DFT results

1. α-cristobalite SiO2(101) with 4.9 single silanols per nm², reaction O-H* + Ni(acac)2 → O-Ni(acac)* + Hacac (first ligand exchange), 1.63 nm² cell: ωB97M-V//r2SCAN+rVV10 (remark: not checked against measurements) adsorption energy of the reactant before it reacts (negative values mean binding) -1.43 eV, reaction energy after desorption of the gaseous product, relative to the separated reactants -0.18 eV, E(adsorbed products) − E(separated reactants), before desorption -0.73 eV, desorption energy of the gas-phase product 0.54 eV
2. Si(111), with one H on each top Si atom, etch step (*Si)GeH(OH)2 + HF(g) → *SiH + GeHF(OH)2(g) (HF breaking the last Ge-Si back bond), 1.15 nm² cell: r2SCAN+rVV10 (remark: not checked against measurements) ΔE_ads before reaction (negative if bound) -0.57 eV, ΔE_r from isolated reactants to desorbed products -0.28 eV, energy of the adsorbed products relative to the separated reactants, before desorption -0.53 eV, desorption energy of the volatile product 0.25 eV
3. amorphous HfO2 surface with an OH density of 6.7 nm⁻², reaction O-H* + Ti(OiPr)4 → O-Ti(OiPr)3* + iPrOH (first ligand exchange), lateral cell area of 1.19 nm²: r2SCAN+rVV10 (remark: not checked against measurements; one patch of a glass that a learned potential made) adsorption energy of the reactant before it reacts (negative values mean binding) -2.64 eV, reaction energy after desorption of the gaseous product, relative to the separated reactants -1.16 eV, ΔE_rxn from the separated reactants to the separated products, at the most favourable site found -1.73 eV, E(adsorbed products) − E(separated reactants), before desorption -2.38 eV, desorption energy of the gas-phase product 1.23 eV
4. hydrogen-passivated Ge(100)-2×1 surface with one hydrogen atom on each dimer atom, etch step (*Ge)2(*GeH)GeH + H2O(g) → (*Ge)2GeH(OH) + *GeH2 (H2O breaking the Ge-Ge dimer bond), 1.28 nm² slab model: HSE06-D3(BJ)//r2SCAN+rVV10 (remark: not checked against measurements) ΔE_ads prior to reaction (< 0 when bound) -0.18 eV, reaction energy from separated reactants to product 0.12 eV
5. bare silicon (001) wafer surface, 2×1 reconstructed, reaction Si3H8(g) → SiH(SiH3)2* + H* (dissociative adsorption; SiH(SiH3)2 goes to the Ge atom and H to the Si atom) at neighbouring atoms of two dimers in one row (bare Si and bare Ge), lateral cell area of 2.36 nm²: r2SCAN+rVV10 (remark: not checked against measurements) adsorption energy of the reactant before it reacts (negative values mean binding) -0.76 eV
6. β-Si3N4(0001) surface with 6.0 NH2/nm² and 6.0 NH/nm², reaction N-BCl2* + NH3 → N-BCl(NH2)* + HCl (co-reactant's ligand exchange; following N-H* + BCl3 → N-BCl2* + HCl; the grafted B is bonded to one NH of the surface), lateral cell area of 1.50 nm²: r2SCAN+rVV10 (remark: not checked against measurements) adsorption energy of the reactant before it reacts (negative values mean binding) -0.92 eV, reaction energy after desorption of the gaseous product, relative to the separated reactants -0.06 eV, E(adsorbed products) − E(separated reactants), before desorption -1.24 eV, desorption energy of the gas-phase product 1.18 eV
7. AlN(10-10) with OH on every surface Al and H on every surface N, one per atom, reaction O-H* + MoO2Cl2 → O-MoO2Cl* + HCl (first ligand exchange), lateral cell area of 0.93 nm²: HSE06-D3(BJ)//r2SCAN+rVV10 (remark: not checked against measurements) adsorption energy of the reactant before it reacts (negative values mean binding) -1.73 eV, reaction energy after desorption of the gaseous product, relative to the separated reactants -0.61 eV, ΔE_rxn from the separated reactants to the separated products, at the most favourable site found -0.68 eV, E(adsorbed products) − E(separated reactants), before desorption -0.91 eV, desorption energy of the gas-phase product 0.30 eV
8. HfF4(100) with one added HfF4 unit, ligand transfer F* + HCl → Cl* + HF, which hands Cl to the added Hf atom (originally bonded to 6 F), 1.52 nm² cell: HSE06-D3(BJ)//r2SCAN+rVV10 (remark: not checked against measurements) ΔE_ads before reaction (negative if bound) -0.58 eV, ΔE_r from isolated reactants to desorbed products 0.17 eV, energy of the adsorbed products relative to the separated reactants, before desorption -0.29 eV, desorption energy of the volatile product 0.46 eV
9. GaN(10-10) with NH2 on every surface Ga and H on every surface N, one per atom, reaction NH2* + H2S → SH* + NH3 (surface group's replacement), lateral cell area of 0.99 nm²: HSE06-D3(BJ)//r2SCAN+rVV10 (remark: not checked against measurements) adsorption energy of the reactant before it reacts (negative values mean binding) -0.45 eV, reaction energy after desorption of the gaseous product, relative to the separated reactants -0.64 eV, ΔE_rxn from the separated reactants to the separated products, at the most favourable site found -0.79 eV, E(adsorbed products) − E(separated reactants), before desorption -1.01 eV, desorption energy of the gas-phase product 0.37 eV
10. bilayer-stepped 4H-SiC(0001), otherwise H-saturated, reaction C3H8(g) → CH(CH3)2* + H* (dissociative adsorption; CH(CH3)2 goes to the Si atom and H to the C atom) at an atom of a step's edge and the lower terrace's nearest (bare C and bare Si), lateral cell area of 2.62 nm²: rev-vdW-DF2//r2SCAN+rVV10 (remark: not checked against measurements) adsorption energy of the reactant before it reacts (negative values mean binding) -0.34 eV, reaction energy relative to the separated reactants -2.28 eV